formula; space group; system; method; remark; result
LaNb2Ru3; P4/mmm; -; HSE06; -; "C33 321.4 GPa; C44 49.85 GPa; Voigt-Reuss-Hill Poisson ratio ν_VRH 0.305; longitudinal sound velocity v_l (polycrystalline) 5.341 km s⁻¹; transverse elastic wave velocity in the polycrystal 2.827 km s⁻¹; elastic Debye temperature θ_D 360.3 K"
Ba2TiCuN; P4/mmm; -; GGA-PBEsol; without LO-TO splitting; top zone-centre optical mode 378 1/cm
Co2PtNiAl2; P-4m2; -; HSE06; -; calculated band gap 0.00 eV
BaMgCdGe2; F222; -; LDA; -; "mean density of states in a window of roughly ±0.4 eV centred on E_F 0.347 states/eV per atom; highest zone-center phonon frequency of the computed cell 246.4 1/cm"
PdCuIn2; P-3m1; -; r²SCAN+D3(BJ)+SOC; -; mean density of states in a window of roughly ±0.4 eV centred on E_F 0.400 states/eV per atom
RuAl; Cmme; -; GGA-PBEsol; -; mean density of states in a window of roughly ±0.2 eV centred on E_F 1.002 states/eV per atom
chalcopyrite MgSiN2; I-42d; +2% biaxial strain in the (001) plane; GGA-PBEsol; -; volume per atom 10.7 A^3/atom
TiCuZn; P4mm; -; HISS; -; volume per atom 14.2 A^3/atom